Simulation summary

compound; symmetry; case; method; E(ε) − E(0) [meV per atom]; mean in-plane normal stress in the tension-positive convention [GPa]
NiCoAl; F-43m; -0.75% biaxial strain in the (001) plane; PET-OMat-S (machine-learned potential); 0.687; -1.048